First-principles data

1. MnY2AsO8 [#119], neutral vacancy on the oxygen sublattice (V_{O}) (next to 1 As), 36-atom cell: r2SCAN+rVV10 M_tot per cell 6 μB, largest single-site spin moment (m_max) 1.538 μB
2. In2Si2O7 [Fd-3m], As substituting for O (4-fold site), 1 in 28: r2SCAN+D3(BJ) M_tot per cell 1 μB, largest single-site spin moment (m_max) 0.215 μB
3. AuPd7 [#225], palladium-site nickel (Ni_{Pd}) (next to 2 Au and 10 Pd), 1 in 28: hybrid DFT (HSE06) (remark: doubtful) M_tot per cell 12.28 μB
4. U2N2S [#164], neutral vacancy on the uranium sublattice (V_{U}), 30-atom cell: hybrid DFT (HSE06) M_tot per cell 18 μB, largest single-site spin moment (m_max) 1.577 μB
5. TiBr2I [#40], neutral vacancy on the titanium sublattice (V_{Ti}), 32-atom cell: r2SCAN+D3(BJ) (remark: doubtful) M_tot per cell 0.562 μB
6. rock-salt lead monotelluride, tellurium-site tin (Sn_{Te}), 1 in 16: M05-2X M_tot per cell 2 μB, largest single-site spin moment (m_max) 0.551 μB
7. Pt3FeY2Ge4 [#115], neutral antisite yttrium on the platinum sublattice (Y_{Pt}) (4-fold site), 30-atom cell: optB88-vdW (remark: doubtful) M_tot per cell 4.759 μB
8. VCaNaO4 [#63], vanadium-site zirconium (Zr_{V}), 1 in 4: DD-RSH-CAM M_tot per cell 1 μB
9. β-iron disilicide, iron-site lithium (Li_{Fe}) (site 1 of 2), 1 in 8: DFT (PBEsol) M_tot per cell 0.916 μB, largest single-site spin moment (m_max) 0.182 μB
10. zinc fluorotitanate [#225], neutral antisite zinc on the titanium sublattice (Zn_{Ti}), 32-atom cell: DFT (r2SCAN) (remark: doubtful: two programs disagree under PBEsol) M_tot per cell 2 μB, largest single-site spin moment (m_max) 0.271 μB
11. ordered In0.625Al0.375As [#6], neutral vacancy on the arsenic sublattice (V_{As}) (site 8 of 8), 32-atom cell: HISS (remark: doubtful) M_tot per cell 0.500 μB, largest single-site spin moment (m_max) 0.053 μB
12. Ba2NbIrO6 [Fm-3m], K substituting for Ba, 1 in 8: TASK (remark: doubtful) M_tot per cell 0.327 μB, largest single-site spin moment (m_max) 0.054 μB
13. Hg3Cd4Te7 [#160], cadmium-site manganese (Mn_{Cd}) (site 3 of 4), 1 in 12: DFT (PBEsol) (remark: doubtful: the moment doesn't fit the electron count, so bands are partly filled on this k-mesh) M_tot per cell 4.778 μB, largest single-site spin moment (m_max) 4.229 μB
14. half-Heusler PtTiGe [#216], germanium-site chromium (Cr_{Ge}), 1 in 8: optB88-vdW M_tot per cell 2 μB, largest single-site spin moment (m_max) 2.773 μB
15. Pd3CaS4 [#223], sulfur-site nitrogen (N_{S}), 1 in 16: r2SCAN+rVV10 M_tot per cell 1 μB, largest single-site spin moment (m_max) 0.598 μB
16. BaH2TeO2F4 [#31], tellurium-site bismuth (Bi_{Te}), 1 in 4: DFT (LDA) M_tot per cell 1 μB, largest single-site spin moment (m_max) 0.193 μB
17. 3R beta-CuCNS, copper-site hafnium (Hf_{Cu}), 1 in 8: WC M_tot per cell 3 μB, largest single-site spin moment (m_max) 1.397 μB
18. Tl2MnCl2Br4 [I4/mmm], neutral Cl-on-Mn antisite, 36-atom cell: r2SCAN+rVV10 M_tot per cell 10 μB, largest single-site spin moment (m_max) 3.162 μB
19. CrCsP2S7 [#5], sulfur-site arsenic (As_{S}) (site 1 of 4), 1 in 28: r2SCAN+rVV10 (remark: doubtful: the run may have ended in a false, metastable or unconverged electronic or spin state) M_tot per cell 13 μB
20. Cs4HF3 [#221], fluorine-site oxygen (O_{F}), 1 in 12: DFT (r2SCAN) M_tot per cell 1 μB
21. Tl2AgNaF6 [#146], thallium-site silicon (Si_{Tl}) (6-fold site), 1 in 6: DFT (r2SCAN) M_tot per cell 1 μB, largest single-site spin moment (m_max) 0.265 μB
22. Ba3SeF3 [#148], selenium-site antimony (Sb_{Se}), 1 in 4: DFT (LDA) (remark: doubtful: the moment doesn't fit the electron count, so bands are partly filled on this k-mesh) M_tot per cell 0.857 μB, largest single-site spin moment (m_max) 0.097 μB
23. magnesium carbodiimide [#122], carbon-site boron (B_{C}), 1 in 8: r2SCAN+rVV10 M_tot per cell 1 μB, largest single-site spin moment (m_max) 0.257 μB
24. CuPt6Sb [#123], platinum-site cobalt (Co_{Pt}) (next to 4 Cu and 8 Pt), 1 in 24: hybrid DFT (HSE06) (remark: doubtful) M_tot per cell 3.784 μB
25. Al8IrCu7O16 [#10], far pair: DFT (r2SCAN) (remark: doubtful) M_tot per cell 4 μB, largest single-site spin moment (m_max) 0.859 μB
26. Au2Nb [#191], niobium-site manganese (Mn_{Nb}), 1 in 9: DFT (r2SCAN) (remark: doubtful) M_tot per cell 4.391 μB
27. TaLaBa2O6 [#148], tantalum-site calcium (Ca_{Ta}), 1 in 4: DFT (r2SCAN) M_tot per cell 3 μB, largest single-site spin moment (m_max) 0.435 μB
28. Y2SSeH2 [#164], neutral vacancy on the yttrium sublattice (V_{Y}), 24-atom cell: DFT (PBEsol) (remark: doubtful: the moment doesn't fit the electron count, so bands are partly filled on this k-mesh) M_tot per cell 1.89 μB, largest single-site spin moment (m_max) 0.249 μB
29. AlNbO4 [P2/c], Zn substituting for Al, 1 in 8: r2SCAN+rVV10 M_tot per cell 0.995 μB, largest single-site spin moment (m_max) 0.079 μB
30. B-type Sc2O3, Na substituting for Sc (site 3 of 3), 1 in 12: DFT (r2SCAN) M_tot per cell 2 μB, largest single-site spin moment (m_max) 0.589 μB
31. K4Na2AsBi [P-6m2], Sn substituting for Bi, 1 in 4: BLYP (remark: doubtful: the moment doesn't fit the electron count, so bands are partly filled on this k-mesh) M_tot per cell 1.248 μB, largest single-site spin moment (m_max) 0.418 μB
32. LuLiC2O6 [#148], lutetium-site lead (Pb_{Lu}), 1 in 4: DFT (LDA) (remark: doubtful: the moment doesn't fit the electron count, so bands are partly filled on this k-mesh) M_tot per cell 0.831 μB, largest single-site spin moment (m_max) 0.160 μB